According to r2SCAN+rVV10, the V(Mn)^× defect in Sc2MnAgC [P4/mmm] (30-atom supercell) (remark: not the ground state) has an electronic density of states near the Fermi level (within about 0.4 eV) of 0.506 states/eV per atom, a spin polarization near E_F of -2.89 %, a net spin magnetic moment per cell of 14.07 μ_B and a maximum local spin moment of 3.205 μ_B.